Formula; System; Theory; Remark; ¹¹⁵In NQCC (C_Q) [MHz]
amorphous In-Zn oxide (In:Zn = 1:2); "In atom (bonded to 5 O; 3.40 Å from the defect) at an O vacancy (charge +2; the missing O was bonded to 2 In and 2 Zn; nearest metals Zn at 2.1 Å, Zn at 2.3 Å, In at 2.4 Å, In at 2.4 Å and Zn at 2.8 Å)"; LAK on r²SCAN geometries; "such values missed their lab check, which had only other elements; a learned potential made the glass; includes a lasting rearrangement of the glass"; 137